(001)-(2×1) surface of Si, clean away from the reaction site, reaction GeH3* → GeH2* + H* (decomposition of an adsorbed fragment; the group's H moves to a surface Si atom that is three or more bonds from its site) at the two atoms of one dimer (Si-GeH3 and Ge-H), 2.36 nm² surface cell by r2SCAN+rVV10 (remark: a bare dimer is flat rather than buckled in some state) → r(H-Si), bond formed, in the product geometry 1.49 Å